transition-state theory with Eckart tunneling on PBE0-D3(BJ)//ωB97X-D3(BJ) run on addition channel of the gas-phase VOCl₃ + SiH₄ reaction leading to V(SiH₃)(OH)Cl₃ (remark: not checked against measurements; may be far slower at low pressure) finished: log₁₀ of the second-order rate constant (cm³ molecule⁻¹ s⁻¹) in the infinite-pressure limit at 100 °C = -34.5, log₁₀ of the second-order rate constant (cm³ molecule⁻¹ s⁻¹) in the infinite-pressure limit at 200 °C = -30.2, log₁₀ of the second-order rate constant (cm³ molecule⁻¹ s⁻¹) in the infinite-pressure limit at 300 °C = -27.3, log₁₀ of the second-order rate constant (cm³ molecule⁻¹ s⁻¹) in the infinite-pressure limit at 400 °C = -25.1
transition-state theory with Eckart tunneling on ωB97M-V//ωB97X-D3(BJ) run on gas-phase abstraction from MoOCl₄ by atomic hydrogen to form MoOCl₃ and HCl (remark: not checked against measurements) finished: log₁₀ of the second-order rate constant (cm³ molecule⁻¹ s⁻¹) in the infinite-pressure limit at 100 °C = -11.0, log₁₀ of the second-order rate constant (cm³ molecule⁻¹ s⁻¹) in the infinite-pressure limit at 200 °C = -10.8, log₁₀ of the second-order rate constant (cm³ molecule⁻¹ s⁻¹) in the infinite-pressure limit at 300 °C = -10.6, log₁₀ of the second-order rate constant (cm³ molecule⁻¹ s⁻¹) in the infinite-pressure limit at 400 °C = -10.4
transition-state theory with Eckart tunneling on r2SCAN-D4//ωB97X-D3(BJ) run on gas-phase oxidative addition Rh(C2H4)(acac) + NH3 → RhH(C2H4)(acac)(NH2), acac: acetylacetonate (remark: the same calculation in ωB97M-V missed its lab check on rates; may be far slower at low pressure; the pair may be trapped as a complex) finished: log₁₀ of the second-order rate constant (cm³ molecule⁻¹ s⁻¹) in the infinite-pressure limit at 100 °C = -10.7, log₁₀ of the second-order rate constant (cm³ molecule⁻¹ s⁻¹) in the infinite-pressure limit at 200 °C = -11.3, log₁₀ of the second-order rate constant (cm³ molecule⁻¹ s⁻¹) in the infinite-pressure limit at 300 °C = -11.6, log₁₀ of the second-order rate constant (cm³ molecule⁻¹ s⁻¹) in the infinite-pressure limit at 400 °C = -11.9
transition-state theory with Eckart tunneling on ωB97M-V//ωB97X-D3(BJ) run on gas-phase reaction Mo(N(CH3)2)4 + SiH3NHSiH3 → Mo(N(SiH3)2)(N(CH3)2)3 + HN(CH3)2, second reactant: a molecular model of an imide bridge; surface modeled: silicon nitride (remark: not checked against measurements) finished: log₁₀ of the second-order rate constant (cm³ molecule⁻¹ s⁻¹) in the infinite-pressure limit at 100 °C = -22.3, log₁₀ of the second-order rate constant (cm³ molecule⁻¹ s⁻¹) in the infinite-pressure limit at 200 °C = -21.0, log₁₀ of the second-order rate constant (cm³ molecule⁻¹ s⁻¹) in the infinite-pressure limit at 300 °C = -20.1, log₁₀ of the second-order rate constant (cm³ molecule⁻¹ s⁻¹) in the infinite-pressure limit at 400 °C = -19.4
transition-state theory with Eckart tunneling on r2SCAN-D4//ωB97X-D3(BJ) run on gas-phase ligand substitution of NbBr₅ with SiH₃N(CH₃)₂, giving Nb(N(CH₃)₂)Br₄ and releasing SiH₃Br (remark: not checked against measurements) finished: log₁₀ of the second-order rate constant (cm³ molecule⁻¹ s⁻¹) in the infinite-pressure limit at 100 °C = -22.2, log₁₀ of the second-order rate constant (cm³ molecule⁻¹ s⁻¹) in the infinite-pressure limit at 200 °C = -21.0, log₁₀ of the second-order rate constant (cm³ molecule⁻¹ s⁻¹) in the infinite-pressure limit at 300 °C = -20.1, log₁₀ of the second-order rate constant (cm³ molecule⁻¹ s⁻¹) in the infinite-pressure limit at 400 °C = -19.5
transition-state theory with Eckart tunneling on r2SCAN-D4//ωB97X-D3(BJ) run on gas-phase reaction HfCpCl3 + SiH(OSiH3)3 → HfHCpCl2 + SiCl(OSiH3)3, second reactant: a molecular model of a hydride; surface modeled: silica (remark: not checked against measurements; another of the model's groups binds in the highest saddle, which may lie too low) finished: log₁₀ of the second-order rate constant (cm³ molecule⁻¹ s⁻¹) in the infinite-pressure limit at 100 °C = -28.5, log₁₀ of the second-order rate constant (cm³ molecule⁻¹ s⁻¹) in the infinite-pressure limit at 200 °C = -26.3, log₁₀ of the second-order rate constant (cm³ molecule⁻¹ s⁻¹) in the infinite-pressure limit at 300 °C = -24.7, log₁₀ of the second-order rate constant (cm³ molecule⁻¹ s⁻¹) in the infinite-pressure limit at 400 °C = -23.6
transition-state theory with Eckart tunneling on CCSD(T)//ωB97X-D3(BJ) run on bimolecular gas-phase exchange MoO₂F₂ + SiH₂Cl₂ → MoH(O)₂F + SiHCl₂F (remark: not checked against measurements; its basis overbinds saddles with such heavy atoms, so the barrier is probably too low) finished: log₁₀ of the second-order rate constant (cm³ molecule⁻¹ s⁻¹) in the infinite-pressure limit at 100 °C = -23.7, log₁₀ of the second-order rate constant (cm³ molecule⁻¹ s⁻¹) in the infinite-pressure limit at 200 °C = -21.9, log₁₀ of the second-order rate constant (cm³ molecule⁻¹ s⁻¹) in the infinite-pressure limit at 300 °C = -20.7, log₁₀ of the second-order rate constant (cm³ molecule⁻¹ s⁻¹) in the infinite-pressure limit at 400 °C = -19.8
transition-state theory with Eckart tunneling on r2SCAN-D4//ωB97X-D3(BJ) run on bimolecular gas-phase exchange VOCl₃ + Al(CH₃)₃ → VO(CH₃)Cl₂ + Al(CH₃)₂Cl (remark: not checked against measurements; overstated, as the saddle lies below the reactants) finished: log₁₀ of the second-order rate constant (cm³ molecule⁻¹ s⁻¹) in the infinite-pressure limit at 100 °C = -12.7, log₁₀ of the second-order rate constant (cm³ molecule⁻¹ s⁻¹) in the infinite-pressure limit at 200 °C = -13.3, log₁₀ of the second-order rate constant (cm³ molecule⁻¹ s⁻¹) in the infinite-pressure limit at 300 °C = -13.6, log₁₀ of the second-order rate constant (cm³ molecule⁻¹ s⁻¹) in the infinite-pressure limit at 400 °C = -13.8
transition-state theory with Eckart tunneling on r2SCAN-D4//ωB97X-D3(BJ) run on gas-phase ligand exchange Pt(acac)2 + AlH(CH3)2 → PtH(acac) + Al(acac)(CH3)2, acac: acetylacetonate (remark: not checked against measurements; overstated, as the saddle lies below the reactants; the pair may be trapped as a complex) finished: log₁₀ of the second-order rate constant (cm³ molecule⁻¹ s⁻¹) in the infinite-pressure limit at 100 °C = -12.3, log₁₀ of the second-order rate constant (cm³ molecule⁻¹ s⁻¹) in the infinite-pressure limit at 200 °C = -12.8, log₁₀ of the second-order rate constant (cm³ molecule⁻¹ s⁻¹) in the infinite-pressure limit at 300 °C = -13.1, log₁₀ of the second-order rate constant (cm³ molecule⁻¹ s⁻¹) in the infinite-pressure limit at 400 °C = -13.3
transition-state theory with Eckart tunneling on PW6B95-D3(BJ)//ωB97X-D3(BJ) run on gas-phase abstraction reaction of RhCl₃ with SiH₃ to give RhCl₂ and SiH₃Cl (remark: not checked against measurements; in ωB97M-V at 300 °C it's limited by collisions, so only an upper bound; a ground state's spin is unsure; needs a change of spin, so may be far slower; overstated, as the saddle lies below the reactants) finished: common logarithm of the second-order rate constant k_∞ in cm³/(molecule·s) at 100 °C via the doublet pathway = -9.4, common logarithm of the second-order rate constant k_∞ in cm³/(molecule·s) at 200 °C via the doublet pathway = -9.3, common logarithm of the second-order rate constant k_∞ in cm³/(molecule·s) at 300 °C via the doublet pathway = -9.3, common logarithm of the second-order rate constant k_∞ in cm³/(molecule·s) at 400 °C via the doublet pathway = -9.2
transition-state theory with Eckart tunneling on PBE0-D3(BJ)//ωB97X-D3(BJ) run on the gas-phase insertion SiHCl3 + SiH2 → SiH2ClSiHCl2 (remark: the same calculation in ωB97M-V missed its lab check on rates; overstated, as the saddle lies below the reactants; may be far slower at low pressure) finished: log₁₀ of the second-order rate constant (cm³ molecule⁻¹ s⁻¹) in the infinite-pressure limit at 100 °C = -9.4, log₁₀ of the second-order rate constant (cm³ molecule⁻¹ s⁻¹) in the infinite-pressure limit at 200 °C = -9.7, log₁₀ of the second-order rate constant (cm³ molecule⁻¹ s⁻¹) in the infinite-pressure limit at 300 °C = -10.2, log₁₀ of the second-order rate constant (cm³ molecule⁻¹ s⁻¹) in the infinite-pressure limit at 400 °C = -10.6
transition-state theory with Eckart tunneling on PBE0-D3(BJ)//ωB97X-D3(BJ) run on gas-phase ligand substitution of Al(CH₃)₂Cl with SiH₃N(CH₃)₂, giving Al(N(CH₃)₂)(CH₃)Cl and releasing SiH₃CH₃ (remark: not checked against measurements; overstated, as the saddle lies below the reactants) finished: log₁₀ of the second-order rate constant (cm³ molecule⁻¹ s⁻¹) in the infinite-pressure limit at 100 °C = -17.1, log₁₀ of the second-order rate constant (cm³ molecule⁻¹ s⁻¹) in the infinite-pressure limit at 200 °C = -17.0, log₁₀ of the second-order rate constant (cm³ molecule⁻¹ s⁻¹) in the infinite-pressure limit at 300 °C = -16.9, log₁₀ of the second-order rate constant (cm³ molecule⁻¹ s⁻¹) in the infinite-pressure limit at 400 °C = -16.8
transition-state theory with Eckart tunneling on PW6B95-D3(BJ)//ωB97X-D3(BJ) run on the gas-phase oxidative addition IrCl(CO)2 + NH3 → IrH(NH2)Cl(CO)2 (remark: the same calculation in ωB97M-V missed its lab check on rates; may be far slower at low pressure; the pair may be trapped as a complex) finished: log₁₀ of the second-order rate constant (cm³ molecule⁻¹ s⁻¹) in the infinite-pressure limit at 100 °C = -17.0, log₁₀ of the second-order rate constant (cm³ molecule⁻¹ s⁻¹) in the infinite-pressure limit at 200 °C = -16.3, log₁₀ of the second-order rate constant (cm³ molecule⁻¹ s⁻¹) in the infinite-pressure limit at 300 °C = -15.8, log₁₀ of the second-order rate constant (cm³ molecule⁻¹ s⁻¹) in the infinite-pressure limit at 400 °C = -15.5
transition-state theory with Eckart tunneling on ωB97M-V//ωB97X-D3(BJ) run on the gas-phase protolysis Ir(MeCp)(chd) + HI → Ir(chd)I + MeCpH, MeCpH: 1-methylcyclopentadiene, chd: 1,3-cyclohexadiene (remark: this method missed its lab check on rates) finished: log₁₀ of the second-order rate constant (cm³ molecule⁻¹ s⁻¹) in the infinite-pressure limit at 100 °C = -26.1, log₁₀ of the second-order rate constant (cm³ molecule⁻¹ s⁻¹) in the infinite-pressure limit at 200 °C = -23.5, log₁₀ of the second-order rate constant (cm³ molecule⁻¹ s⁻¹) in the infinite-pressure limit at 300 °C = -21.9, log₁₀ of the second-order rate constant (cm³ molecule⁻¹ s⁻¹) in the infinite-pressure limit at 400 °C = -20.7
transition-state theory with Eckart tunneling on r2SCAN-D4//ωB97X-D3(BJ) run on gas-phase ligand exchange Cu(acac)2 + SiH2Cl2 → Cu(acac)Cl + SiH2ClOC(CH3)(CHC(CH3)(O)), acac: acetylacetonate (remark: not checked against measurements) finished: log₁₀ of the second-order rate constant (cm³ molecule⁻¹ s⁻¹) in the infinite-pressure limit at 100 °C = -24.4, log₁₀ of the second-order rate constant (cm³ molecule⁻¹ s⁻¹) in the infinite-pressure limit at 200 °C = -22.6, log₁₀ of the second-order rate constant (cm³ molecule⁻¹ s⁻¹) in the infinite-pressure limit at 300 °C = -21.4, log₁₀ of the second-order rate constant (cm³ molecule⁻¹ s⁻¹) in the infinite-pressure limit at 400 °C = -20.6
transition-state theory with Eckart tunneling on ωB97M-V//ωB97X-D3(BJ) run on gas-phase formation of In(NH₂NH)(CH₃)₂ and CH₄ from In(CH₃)₃ and N₂H₄ by protonolysis (remark: this method missed its lab check on rates) finished: log₁₀ of the second-order rate constant (cm³ molecule⁻¹ s⁻¹) in the infinite-pressure limit at 100 °C = -23.5, log₁₀ of the second-order rate constant (cm³ molecule⁻¹ s⁻¹) in the infinite-pressure limit at 200 °C = -21.7, log₁₀ of the second-order rate constant (cm³ molecule⁻¹ s⁻¹) in the infinite-pressure limit at 300 °C = -20.4, log₁₀ of the second-order rate constant (cm³ molecule⁻¹ s⁻¹) in the infinite-pressure limit at 400 °C = -19.4
transition-state theory with Eckart tunneling on ωB97M-V//ωB97X-D3(BJ) run on the gas-phase ligand exchange Pt(MeCp)(CH3)3 + SiH3N(CH3)2 → Pt(N(CH3)2)(MeCp)(CH3)2 + SiH3CH3 (remark: not checked against measurements) finished: log₁₀ of the second-order rate constant (cm³ molecule⁻¹ s⁻¹) in the infinite-pressure limit at 100 °C = -43.7, log₁₀ of the second-order rate constant (cm³ molecule⁻¹ s⁻¹) in the infinite-pressure limit at 200 °C = -38.2, log₁₀ of the second-order rate constant (cm³ molecule⁻¹ s⁻¹) in the infinite-pressure limit at 300 °C = -34.6, log₁₀ of the second-order rate constant (cm³ molecule⁻¹ s⁻¹) in the infinite-pressure limit at 400 °C = -32.0
transition-state theory with Eckart tunneling on r2SCAN-D4//ωB97X-D3(BJ) run on gas-phase silylation ScCp3 + SiH4 → Sc(SiH3)Cp2 + CpH (remark: not checked against measurements) finished: log₁₀ of the second-order rate constant (cm³ molecule⁻¹ s⁻¹) in the infinite-pressure limit at 100 °C = -24.4, log₁₀ of the second-order rate constant (cm³ molecule⁻¹ s⁻¹) in the infinite-pressure limit at 200 °C = -22.0, log₁₀ of the second-order rate constant (cm³ molecule⁻¹ s⁻¹) in the infinite-pressure limit at 300 °C = -20.4, log₁₀ of the second-order rate constant (cm³ molecule⁻¹ s⁻¹) in the infinite-pressure limit at 400 °C = -19.3
transition-state theory with Eckart tunneling on r2SCAN-D4//ωB97X-D3(BJ) run on MoO₂(N(CH₃)₂)Cl + SiH₃Cl channel of the bimolecular gas-phase MoO₂Cl₂ + SiH₃N(CH₃)₂ reaction (remark: not checked against measurements) finished: log₁₀ of the second-order rate constant (cm³ molecule⁻¹ s⁻¹) in the infinite-pressure limit at 100 °C = -19.2, log₁₀ of the second-order rate constant (cm³ molecule⁻¹ s⁻¹) in the infinite-pressure limit at 200 °C = -18.5, log₁₀ of the second-order rate constant (cm³ molecule⁻¹ s⁻¹) in the infinite-pressure limit at 300 °C = -18.1, log₁₀ of the second-order rate constant (cm³ molecule⁻¹ s⁻¹) in the infinite-pressure limit at 400 °C = -17.7
transition-state theory with Eckart tunneling on r2SCAN-D4//ωB97X-D3(BJ) run on the gas-phase silylation AlH(CH3)2 + SiH2Cl2 → AlH(SiHCl2)(CH3) + CH4 (remark: not checked against measurements) finished: log₁₀ of the second-order rate constant (cm³ molecule⁻¹ s⁻¹) in the infinite-pressure limit at 100 °C = -27.9, log₁₀ of the second-order rate constant (cm³ molecule⁻¹ s⁻¹) in the infinite-pressure limit at 200 °C = -25.2, log₁₀ of the second-order rate constant (cm³ molecule⁻¹ s⁻¹) in the infinite-pressure limit at 300 °C = -23.3, log₁₀ of the second-order rate constant (cm³ molecule⁻¹ s⁻¹) in the infinite-pressure limit at 400 °C = -21.9
transition-state theory with Eckart tunneling on ωB97M-V//ωB97X-D3(BJ) run on gas-phase reaction HfI4 + SiH3OH → Hf(OSiH3)I3 + HI, second reactant: a molecular model of a lone silanol, in its smallest model; surface modeled: silica (remark: not checked against measurements) finished: log₁₀ of the second-order rate constant (cm³ molecule⁻¹ s⁻¹) in the infinite-pressure limit at 100 °C = -14.2, log₁₀ of the second-order rate constant (cm³ molecule⁻¹ s⁻¹) in the infinite-pressure limit at 200 °C = -14.2, log₁₀ of the second-order rate constant (cm³ molecule⁻¹ s⁻¹) in the infinite-pressure limit at 300 °C = -14.2, log₁₀ of the second-order rate constant (cm³ molecule⁻¹ s⁻¹) in the infinite-pressure limit at 400 °C = -14.1
transition-state theory with Eckart tunneling on PW6B95-D3(BJ)//ωB97X-D3(BJ) run on bimolecular gas-phase exchange TiF₄ + Al(C₂H₅)₃ → Ti(C₂H₅)F₃ + Al(C₂H₅)₂F (remark: not checked against measurements; overstated, as the saddle lies below the reactants) finished: log₁₀ of the second-order rate constant (cm³ molecule⁻¹ s⁻¹) in the infinite-pressure limit at 100 °C = -9.5, log₁₀ of the second-order rate constant (cm³ molecule⁻¹ s⁻¹) in the infinite-pressure limit at 200 °C = -9.6, log₁₀ of the second-order rate constant (cm³ molecule⁻¹ s⁻¹) in the infinite-pressure limit at 300 °C = -9.9, log₁₀ of the second-order rate constant (cm³ molecule⁻¹ s⁻¹) in the infinite-pressure limit at 400 °C = -10.5
transition-state theory with Eckart tunneling on r2SCAN-D4//ωB97X-D3(BJ) run on gas-phase formation of In(HCOO)Cl₂ and HCl from InCl₃ and HCOOH by protonolysis (remark: the same calculation in ωB97M-V missed its lab check on rates; overstated, as the saddle lies below the reactants) finished: log₁₀ of the second-order rate constant (cm³ molecule⁻¹ s⁻¹) in the infinite-pressure limit at 100 °C = -12.4, log₁₀ of the second-order rate constant (cm³ molecule⁻¹ s⁻¹) in the infinite-pressure limit at 200 °C = -12.7, log₁₀ of the second-order rate constant (cm³ molecule⁻¹ s⁻¹) in the infinite-pressure limit at 300 °C = -12.9, log₁₀ of the second-order rate constant (cm³ molecule⁻¹ s⁻¹) in the infinite-pressure limit at 400 °C = -13.0
transition-state theory with Eckart tunneling on ωB97M-V//ωB97X-D3(BJ) run on gas-phase protolysis Rh(CH2CHCHCH2)Cp + N2H4 → Rh(CH2CHCHCH2)(NH2NH) + CpH (remark: this method missed its lab check on rates) finished: log₁₀ of the second-order rate constant (cm³ molecule⁻¹ s⁻¹) in the infinite-pressure limit at 100 °C = -35.8, log₁₀ of the second-order rate constant (cm³ molecule⁻¹ s⁻¹) in the infinite-pressure limit at 200 °C = -31.4, log₁₀ of the second-order rate constant (cm³ molecule⁻¹ s⁻¹) in the infinite-pressure limit at 300 °C = -28.5, log₁₀ of the second-order rate constant (cm³ molecule⁻¹ s⁻¹) in the infinite-pressure limit at 400 °C = -26.4
transition-state theory with Eckart tunneling on PBE0-D3(BJ)//ωB97X-D3(BJ) run on the gas-phase abstraction Rh(acac)(cod) + H → Rh(CH3C(O)CHC(CH2)O)(cod) + H2, acac: acetylacetonate, cod: 1,5-cyclooctadiene (remark: not checked against measurements) finished: log₁₀ of the second-order rate constant (cm³ molecule⁻¹ s⁻¹) in the infinite-pressure limit at 100 °C = -12.8, log₁₀ of the second-order rate constant (cm³ molecule⁻¹ s⁻¹) in the infinite-pressure limit at 200 °C = -12.4, log₁₀ of the second-order rate constant (cm³ molecule⁻¹ s⁻¹) in the infinite-pressure limit at 300 °C = -12.1, log₁₀ of the second-order rate constant (cm³ molecule⁻¹ s⁻¹) in the infinite-pressure limit at 400 °C = -11.8
transition-state theory with Eckart tunneling on r2SCAN-D4//ωB97X-D3(BJ) run on vapor-phase conversion of Pt(CH₃)₂(CO)₂ into PtH(CH₃)₂Cl(CO)₂ via HCl oxidative addition (remark: the same calculation in ωB97M-V missed its lab check on rates; may be far slower at low pressure) finished: log₁₀ of the second-order rate constant (cm³ molecule⁻¹ s⁻¹) in the infinite-pressure limit at 100 °C = -33.3, log₁₀ of the second-order rate constant (cm³ molecule⁻¹ s⁻¹) in the infinite-pressure limit at 200 °C = -29.1, log₁₀ of the second-order rate constant (cm³ molecule⁻¹ s⁻¹) in the infinite-pressure limit at 300 °C = -26.3, log₁₀ of the second-order rate constant (cm³ molecule⁻¹ s⁻¹) in the infinite-pressure limit at 400 °C = -24.3
transition-state theory with Eckart tunneling on PBE0-D3(BJ)//ωB97X-D3(BJ) run on bimolecular gas-phase exchange Rh(CH₂CHCH₂)₃ + SiCl₄ → Rh(CH₂CHCH₂)₂Cl + SiCl₃CH₂CHCH₂ (remark: not checked against measurements; part of the path wasn't followed, so the barrier may be higher) finished: log₁₀ of the second-order rate constant (cm³ molecule⁻¹ s⁻¹) in the infinite-pressure limit at 100 °C = -29.8, log₁₀ of the second-order rate constant (cm³ molecule⁻¹ s⁻¹) in the infinite-pressure limit at 200 °C = -26.8, log₁₀ of the second-order rate constant (cm³ molecule⁻¹ s⁻¹) in the infinite-pressure limit at 300 °C = -24.8, log₁₀ of the second-order rate constant (cm³ molecule⁻¹ s⁻¹) in the infinite-pressure limit at 400 °C = -23.4
transition-state theory with Eckart tunneling on ωB97M-V//ωB97X-D3(BJ) run on the gas-phase abstraction GaF3 + CH3 → GaF2 + CH3F finished: log₁₀ of the second-order rate constant (cm³ molecule⁻¹ s⁻¹) in the infinite-pressure limit at 100 °C = -27.8, log₁₀ of the second-order rate constant (cm³ molecule⁻¹ s⁻¹) in the infinite-pressure limit at 200 °C = -24.5, log₁₀ of the second-order rate constant (cm³ molecule⁻¹ s⁻¹) in the infinite-pressure limit at 300 °C = -22.3, log₁₀ of the second-order rate constant (cm³ molecule⁻¹ s⁻¹) in the infinite-pressure limit at 400 °C = -20.7
transition-state theory with Eckart tunneling on PW6B95-D3(BJ)//ωB97X-D3(BJ) run on the gas-phase ligand exchange CrO2Cl2 + Si2H6 → CrH(O)2Cl + SiH3SiH2Cl (remark: not checked against measurements) finished: log₁₀ of the second-order rate constant (cm³ molecule⁻¹ s⁻¹) in the infinite-pressure limit at 100 °C = -27.6, log₁₀ of the second-order rate constant (cm³ molecule⁻¹ s⁻¹) in the infinite-pressure limit at 200 °C = -24.8, log₁₀ of the second-order rate constant (cm³ molecule⁻¹ s⁻¹) in the infinite-pressure limit at 300 °C = -22.9, log₁₀ of the second-order rate constant (cm³ molecule⁻¹ s⁻¹) in the infinite-pressure limit at 400 °C = -21.6
transition-state theory with Eckart tunneling on CCSD(T)//ωB97X-D3(BJ) run on gas-phase abstraction from CoCl₂ by atomic hydrogen to form CoCl and HCl (remark: not checked against measurements; in ωB97M-V at 300 °C it's limited by collisions, so only an upper bound; overstated, as the saddle lies below the reactants; its basis overbinds saddles with such heavy atoms, so the barrier is probably too low) finished: log₁₀ of the second-order rate constant (cm³ molecule⁻¹ s⁻¹) in the infinite-pressure limit at 100 °C = -8.7, log₁₀ of the second-order rate constant (cm³ molecule⁻¹ s⁻¹) in the infinite-pressure limit at 200 °C = -8.6, log₁₀ of the second-order rate constant (cm³ molecule⁻¹ s⁻¹) in the infinite-pressure limit at 300 °C = -8.6, log₁₀ of the second-order rate constant (cm³ molecule⁻¹ s⁻¹) in the infinite-pressure limit at 400 °C = -8.5
transition-state theory with Eckart tunneling on PBE0-D3(BJ)//ωB97X-D3(BJ) run on the gas-phase addition WOF4 + SiH2Cl2 → W(SiH2ClO)ClF4 (remark: not checked against measurements; may be far slower at low pressure) finished: log₁₀ of the second-order rate constant (cm³ molecule⁻¹ s⁻¹) in the infinite-pressure limit at 100 °C = -25.5, log₁₀ of the second-order rate constant (cm³ molecule⁻¹ s⁻¹) in the infinite-pressure limit at 200 °C = -23.2, log₁₀ of the second-order rate constant (cm³ molecule⁻¹ s⁻¹) in the infinite-pressure limit at 300 °C = -21.7, log₁₀ of the second-order rate constant (cm³ molecule⁻¹ s⁻¹) in the infinite-pressure limit at 400 °C = -20.6
transition-state theory with Eckart tunneling on PBE0-D3(BJ)//ωB97X-D3(BJ) run on gas-phase formation of SiBr₃Cl and HBr from SiBr₄ and HCl by protonolysis (remark: the same calculation in ωB97M-V missed its lab check on rates) finished: log₁₀ of the second-order rate constant (cm³ molecule⁻¹ s⁻¹) in the infinite-pressure limit at 100 °C = -33.7, log₁₀ of the second-order rate constant (cm³ molecule⁻¹ s⁻¹) in the infinite-pressure limit at 200 °C = -29.2, log₁₀ of the second-order rate constant (cm³ molecule⁻¹ s⁻¹) in the infinite-pressure limit at 300 °C = -26.3, log₁₀ of the second-order rate constant (cm³ molecule⁻¹ s⁻¹) in the infinite-pressure limit at 400 °C = -24.2